Within HSE06 hybrid DFT, CsYW2O8 (P-3m1) is found to have a calculated least direct gap of 6.30 eV, a calculated band gap with spin-orbit coupling of 6.13 eV and a calculated least direct gap with spin-orbit coupling of 6.23 eV.